Simulation summary

formula; space group; theory; remark; electronic DOS in a window of about ±0.4 eV centered on the Fermi energy [states/eV per atom]
SrTaNb₂O₆; Amm2; DFT (LDA); doubtful: the average over energy may be far from the value at the Fermi level itself, and can even change the other way; 0.333